Calculated properties

Sn2Te3 (space group R-3m, no. 166) / optB86b-vdW / electronic DOS in a window of about ±0.2 eV centered on the Fermi energy: 0.498 states/eV per atom
Fe3Pt (space group Pm-3n, no. 223), ++− spin pattern / DFT-LDA / electronic DOS in a window of about ±0.2 eV centered on the Fermi energy: 1.274 states/eV per atom / spin polarization near the Fermi level: 2.40 % / maximum local spin moment: 2.521 μB / energy difference E − E(ferromagnetic start): 127.1 meV per Fe atom [measured: Fe3Pt (Cu3Au type, Pm-3m): ordered moment 2.7 μB (for Fe, 4.2 K, atomically ordered)]
Sr2PdAuIn4 (space group Amm2, no. 38) / WC / electronic DOS in a window of about ±0.2 eV centered on the Fermi energy: 0.419 states/eV per atom
Nb3Ru3Ga2 (space group R3m, no. 160) / r2SCAN+SOC / electronic DOS in a window of about ±0.2 eV centered on the Fermi energy: 0.681 states/eV per atom
Mn3Al (space group P63/mmc, no. 194), lattice parameters set to Mn3Ga values / MS-PBEl / electronic DOS in a window of about ±0.2 eV centered on the Fermi energy: 0.865 states/eV per atom / spin polarization near the Fermi level: 0.00 % / maximum local spin moment: 1.853 μB
Y3RuSn3Ge2 (space group P-62m), +1.5% uniaxial strain along [1-100] / r2SCAN meta-GGA / electronic DOS in a window of about ±0.2 eV centered on the Fermi energy: 0.479 states/eV per atom / strain energy per atom: -1.925 meV per atom / uniaxial stress (tension positive): -0.986 GPa
HgO (space group Pm-3m, no. 221), lattice parameters set to CdO values / HSE06 hybrid DFT / electronic DOS in a window of about ±0.2 eV centered on the Fermi energy: 0.256 states/eV per atom / Fermi-surface average of vF: 2.206 10⁵ m/s
SrIrNi (space group Imma, no. 74), uniaxial strain ε = -1.6% along [100] / HSE06 hybrid DFT / electronic DOS in a window of about ±0.2 eV centered on the Fermi energy: 0.440 states/eV per atom / strain energy per atom: 2.397 meV per atom / uniaxial stress (tension positive): -2.672 GPa